DFT results

CaAl3Ge (P1, No. 1), neutral v_{Al} (site 1 of 3), 25-site supercell; DFT-PBEsol; mean outward relaxation of the nearest neighbours around the defect: -0.274 Å; maximum host-atom displacement Δr_max: 0.672 Å
YBiO4 (I4_1/amd, No. 141); r2SCAN+rVV10 (remark: doubtful); reciprocal of the direction-averaged inverse hole effective mass: 1.189 m_0
La2NiN2 (Fmmm); DFT-r2SCAN; density of electronic states g(E) within roughly 0.4 eV on either side of the Fermi level: 0.398 states/eV per atom; G_VRH: 54.99 GPa; Young's modulus (Voigt–Reuss–Hill average): 142.8 GPa; νH: 0.299; aggregate compressional wave velocity VP: 5.189 km s⁻¹; S-wave velocity of the polycrystalline material: 2.778 km s⁻¹
Sc2Hf2Co3 (R-3m, No. 166); DFT-r2SCAN; a-axis lattice constant: 4.398 Å; c-axis lattice parameter: 21.10 Å; D_calc: 8.788 g cm⁻³; average distance from each atom to its closest neighbor: 2.635 Å; separation of the closest pair of atoms: 2.608 Å
Al2TeSSe (Cc, No. 9); DFT-r2SCAN; reciprocal of the direction-averaged inverse hole effective mass: 0.653 m_0; G_VRH: 17.11 GPa; Young's modulus (Voigt–Reuss–Hill average): 42.39 GPa; Al2S2Se–Al2Te2Se mixing energy (I41md endmembers as reference): -0.317 meV/atom; νH: 0.239; aggregate compressional wave velocity VP: 3.841 km s⁻¹
Ag6Zn6Sn (C2/m, No. 12), neutral v_{Ag} (site 1 of 3), 26-site supercell; SCAN+rVV10; density of electronic states g(E) within roughly 0.4 eV on either side of the Fermi level: 0.275 states/eV per atom
CaAu6Si2 (P4/mmm, No. 123), Pt_{Au} (14-fold site), 1/24 substitution; DFT-r2SCAN; energy of substitution: -0.24 eV
coesite (SiO2) (C2/c, No. 15); DFT-HSE06; a-axis lattice constant: 7.193 Å; b-axis lattice constant: 12.43 Å; c-axis lattice parameter: 7.176 Å; angle between the a and c axes of the conventional cell: 119.9 ° [observed: a = 7.143, c = 12.36 Å (coesite, 296 K, monoclinic setting with gamma = 120 deg, X-ray diffraction, on the paper's own axes)]
Ba2ZnNAs (P21/m), (010) surface, 4.1 Å film; HISS; calculated electronic band gap: 1.47 eV
PtN2 (Pa-3, No. 205), (001) slab, film 7.2 angstroms in thickness; DFT-PBEsol; work function φ: 5.07 eV
Sc4MnAl3 (P4/mmm, No. 123); DFT-PBEsol; calculated electronic band gap: 0.00 eV
Sc2SbTe (R-3m), neutral Sc vacancy, 28-atom cell, from the pure elements; r2SCAN+D3(BJ)-ATM; formation energy: 1.39 eV
K2CdGeSe2S2 (C2, No. 5); DFT-HSE06; formation energy from the elements: -0.92 eV per atom
MgLa2NbO6 (R-3, No. 148), (11-20) slab, film 11.4 angstroms in thickness; DFT-HSE06; electron affinity (EA): 2.58 eV
LuPb2 (I4/mmm, No. 139), (100) slab, film 9.6 angstroms in thickness; vdW-DF2 (remark: doubtful: it includes the strain energy of another functional's geometry); γ_surf: 0.61 J/m2
MnPt2Ag (P2/m, No. 10), Au_{Pt}, 1/16 substitution; OFR2 (remark: doubtful: it includes the strain energy of another functional's geometry); energy of substitution: 0.31 eV
HfZrTiTe6 (Cm, No. 8); rev-vdW-DF2; density of electronic states g(E) within roughly 0.2 eV on either side of the Fermi level: 0.373 states/eV per atom
K2Rb2CdP2 (R3m); PBEsol+D3(BJ); reciprocal of the direction-averaged inverse hole effective mass: 2.078 m_0; Rb4CdP2–K4CdP2 mixing energy (R-3m endmembers as reference): 6.364 meV/atom; G_VRH: 8.98 GPa; Young's modulus (Voigt–Reuss–Hill average): 23.58 GPa; maximum phonon frequency at Γ (simulation cell): 361.4 cm⁻¹; νH: 0.314
Ba3ScTi2O9 (P-3m1, No. 164), neutral v_{Ti}, 30-site supercell; r2SCAN+D3(BJ)-ATM; density of electronic states g(E) within roughly 0.4 eV on either side of the Fermi level: 0.116 states/eV per atom; spin polarization near the Fermi level: -41.58 %; total magnetic moment per cell: 6 Bohr magnetons; maximum local spin moment: 0.958 Bohr magnetons
Mn2CoAl (F-43m); N12 (remark: doubtful); maximum local spin moment: 2.122 Bohr magnetons
Y2NiZn (Fm-3m), Co substituting for Ni, 1 in 8; DFT-r2SCAN; a-axis lattice constant: 6.923 Å; mean distance between the dopant and its 8 nearest neighbours: 2.980 Å; volume change per atom: -0.250 %
NiV2O6 (Amm2, No. 38), (010) slab, film 5.3 angstroms in thickness; r2SCAN+rVV10; calculated electronic band gap: 1.76 eV
BaSr2CaTe4 (P2/m, No. 10), Sb_{Te} (next to 1 Ba, 2 Ca and 3 Sr), 1/16 substitution; DFT-PBEsol (remark: doubtful: the moment doesn't fit the electron count, so bands are partly filled on this k-mesh); calculated largest energy gap near the Fermi level: 1.132 eV; calculated energy of the lowest unoccupied state relative to the highest occupied state: 0.000 eV
pyrite-type PbO2; DFT-HSE06 (remark: doubtful: it includes the strain energy of another functional's geometry); formation energy from the elements: -0.74 eV per atom [observed: PbO2 (β, P42/mnm): formation enthalpy -66.12 kcal/mol (298 K)]